First-principles data

Pt3B (space group P6_322); PET-OMAD-S (machine-learned potential); bulk elastic modulus: 241 GPa